Pd₈SbTe₂, (100) thin film, ca. 7 Å thick, in the ordered crystal's own setting / optB86b-vdW / WF 4.66 eV